Simulation summary

formula	symmetry	case	method	remark	result
F-covered Al(110) at a coverage of 13.3 F atoms/nm², starting from the clean surface	-	reaction F(g) → F(surface), 0.90 nm² surface cell	r2SCAN+rVV10	this method missed its lab check; a rebuilt layer, which a real surface needn't reach	average reaction energy from zero to this coverage -5.68 eV
gas-phase dissociative electron attachment e⁻ + ZrMeF3 → ZrF3⁻ + CH3	-	-	B2GP-PLYP-D3(BJ)//ωB97X-D3(BJ)	not checked against measurements	reaction threshold energy from thermochemistry at 0 K 2.10 eV
the reaction CCN* → CN* + C* on Ir(111)	-	-	r2SCAN+rVV10//rev-vdW-DF2	the same calculation in rev-vdW-DF2 missed its lab check	E$_{a}$ from the adsorbed reactant 1.15 eV
W(110) (clean surface)	-	surface W atom (bonded to H and 10 W, and to C and Si of the adsorbate; 0.1 Å above the adsorbate-free surface's top heavy atom; one of 2 alike) beside reacted SiMe3Cl (split into C3H9Si (on W) and Cl (on W)), adsorbate coverage of 0.88 per nm²	r2SCAN ΔSCF on r2SCAN+rVV10 geometries	its lab check passed, but had no case like this; other products may be lower	tungsten 4f7/2 electron binding energy below the Fermi level after calibration against a single experimental peak 31.32 eV; W 4f7/2 binding energy shift relative to the substrate peak -0.07 eV; W 4f7/2 core-level shift excluding final-state screening, relative to the same line of the substrate 0.05 eV; final-state relaxation term in BE(W 4f7/2) − BE(substrate W 4f7/2) -0.12 eV
4H-SiC	P63mc	interstitial H next to interstitial O, 4H polytype, charge 0, spin 1/2, about C1 symmetry, nucleus: C with 4 Si at 1.89 Å, 3.62 Å from the atom with the most spin	r2SCAN on HSE06 geometries	this charge is never the stable one	atomic spin population (Voronoi partitioning) 0.005 electrons
TaSi$_{2}$	P6$_{2}$22	Ag impurity, rich limits from the elemental reference phases or the onset of spontaneous vacancy formation, neglecting secondary compound phases	RPBE on r2SCAN geometries	the same calculation in r2SCAN missed its lab check	Ta-rich equilibrium activation enthalpy of diffusion via V_Si, with its most stable site as the zero of energy 1.96 eV; activation energy for Si-vacancy-mediated diffusion at equilibrium under Si-rich conditions, referenced to the most stable site 2.63 eV
Ag/GaN(10-10) (single adatom, bare surface)	-	-	transition-state theory on r2SCAN+rVV10	this method missed its lab check on barriers; the prefactor is assumed, and may be tenfold off	rate constant k$_{hop}$(25 °C) per path, second easiest direction 15 s⁻¹; rate constant k$_{hop}$(100 °C) per path, second easiest direction 2600 s⁻¹; rate constant k$_{hop}$(250 °C) per path, second easiest direction 960000 s⁻¹; rate constant k$_{hop}$(400 °C) per path, second easiest direction 2.6e+07 s⁻¹
ferroelectric Pca2_1 Hf$_{0.5}$Zr$_{0.5}$O$_{2}$(001) film sandwiched between Ti-terminated TiB$_{2}$(0001) electrodes under short-circuit conditions	-	8 cation planes thick, ordered alloy, AlB2-type TiB2 strained to fit the film, abrupt single-domain model, polarization counted from cubic fluorite, planes counted from the interface that the polarization points away from	r2SCAN+rVV10	not checked against measurements	out-of-plane polar cation–anion displacement δ$_{z}$ in cation plane 2 0.25 Å; out-of-plane polar cation–anion displacement δ$_{z}$ in cation plane 3 0.26 Å; out-of-plane polar cation–anion displacement δ$_{z}$ in cation plane 4 0.26 Å; out-of-plane polar cation–anion displacement δ$_{z}$ in cation plane 5 0.26 Å; out-of-plane polar cation–anion displacement δ$_{z}$ in cation plane 6 0.25 Å; out-of-plane polar cation–anion displacement δ$_{z}$ in cation plane 7 0.22 Å